Calculated properties

La3WO9B (space group #173) / r2SCAN / averaged La self-IFC: 188 N/m / averaged W self-IFC: 663 N/m / averaged B self-IFC: 612 N/m / averaged O self-IFC: 233 N/m